Simulation summary

Calculations on the recoil ejection of Cl from the surface of rearranged form of amorphous Al2O3 with OH, then modified (added HCl: 3.6 per nm²) (kick along the outward normal to the Cl atom, which has no covalent bonds to the surface and is outermost, 1.11 nm² cell at 0 K) with r2SCAN molecular dynamics (remark: not checked against measurements; a learned potential made the glass) yield an estimated residual outward kinetic energy of Cl after escape, for a recoil energy of 6.957 eV of 0.37 eV and an estimated residual outward kinetic energy of Cl after escape, for a recoil energy of 7.98 eV of 1.51 eV.
With r2SCAN molecular dynamics, we obtain for the recoil ejection of Cl from the surface of initially bare amorphous HfO₂, with O replaced by 2 Cl at 0.8 per nm² (Cl recoil perpendicular to and away from the surface, site 0.44 Å below the outermost atom, 2 Cl–Hf surface bonds, cell area 1.19 nm², 0 K) (remark: not checked against measurements; the fragment may still share charge with the slab where its flight was stopped; a learned potential made the glass) an estimated residual outward kinetic energy of Cl after escape, for a recoil energy of 7.342 eV of 0.41 eV.